formula	symmetry	system	method	remark	result
the gas-phase dissociative ionization e⁻ + AlMe(nBu) → Al(nBu) + CH3⁺ + 2 e⁻	-	-	PBE0-D3(BJ)//ωB97X-D3(BJ)	not checked against measurements	E_th (thermochemical, 0 K) 12.03 eV
L12 ScIr3	Pm-3m	-	TASK	not checked against measurements	Sharvin conductance per unit area through the (001) plane 1.17 ×10¹⁵ S/m²; Sharvin conductance per unit area through the (110) plane 1.16 ×10¹⁵ S/m²; Sharvin conductance per unit area through the (111) plane 1.15 ×10¹⁵ S/m²; ballistic conductance per area, mean over all planes 1.17 ×10¹⁵ S/m²
amorphous TiO2 film surface with an areal OH density of 4.1/nm²	-	tetrakis(dimethylamido)hafnium adsorbed on a full inhibitor layer of ethanol (bound by EtOH + OH* → C2H5O* + H2O; 4.1 per nm²), 1.46 nm² supercell, gas pressure 10 Pa	transition-state theory on HSE06-D3(BJ)//r2SCAN+rVV10	not checked against measurements; one patch of a glass that a learned potential made; with estimated vibrations	log₁₀ of the equilibrium fractional surface coverage of the undissociated molecule at 250 °C, reactions excluded -3.5
pseudomorphic Co on V(100)	-	-	GGA-PBEsol	the same calculation in r2SCAN+rVV10 missed its lab check on wetting	formation energy per atom of monolayer 1 relative to the unstrained bulk metal (negative = wetting) -0.31 eV; layer-resolved formation energy per atom, ML 2, relative to unstrained bulk metal 0.33 eV; layer-resolved formation energy per atom, ML 3, relative to unstrained bulk metal 0.07 eV; Δγ for the first monolayer, bulk-metal reference -0.57 J/m2; E_b(1 ML) = (E_slab + N E_atom − E_ML/slab)/N 6.13 eV; energy per atom to bury the first monolayer beneath the top substrate layer 0.32 eV
amorphous InGaZnO4 cooled from the melt at 3 K/ps	-	Zn atom (bonded to 4 O; 3.90 Å from the defect) at an O vacancy (charge 0; the missing O was bonded to 1 In, 1 Ga and 2 Zn; nearest metals In at 1.5 Å, Ga at 1.8 Å, Zn at 2.2 Å, Zn at 2.7 Å and Ga at 3.5 Å)	r2SCAN meta-GGA	not checked against measurements; a learned potential made the glass; includes a lasting rearrangement of the glass; with the core hole its sign may differ	initial-state Zn 1s binding energy relative to the average for zinc in the defect-free film 0.17 eV; defect-induced initial-state shift in the Zn 1s binding energy of the same atom 0.01 eV
1T-PtSe2 monolayer, free-standing, with adjacent upper-face and lower-face Se vacancies at minimum separation and one Ti atom	-	adatom at its adsorption site, supercell with 46 sheet atoms	HSE06+rVV10 on r2SCAN+rVV10 geometries	-	HOMO energy relative to the vacuum level on the atom's side -5.68 eV; bottom empty electronic level, measured from the vacuum level on the side where the atom sits -4.27 eV
gaseous POBr2	-	name: dibromooxophosphorus	ωB97M-V without VV10//ωB97X-D3(BJ)	-	permanent dipole moment (PDM) 2.12 D
amorphous indium gallium zinc oxide with an atomic ratio of In:Ga:Zn = 1:3:2	-	In atom (bonded to 5 O; 2.49 Å from the defect) at interstitial H (charge +1; as a hydroxyl; nearest metals Zn at 2.5 Å, In at 2.5 Å, Ga at 2.5 Å, Zn at 2.6 Å and In at 2.7 Å)	r2SCAN meta-GGA	such values missed their lab check, which had only other elements; a learned potential made the glass	indium-115 quadrupolar coupling C_Q 214 MHz; EFG asymmetry parameter η 0.88